HSE06 gives Bi$_{2}$AlS$_{4}$Br (space group No. 12) a calculated minimum direct band gap of 2.59 eV.
HSE06 gives AgZnInSe$_{3}$ (space group No. 20) a calculated band gap E$_{g}$ of 1.2 eV.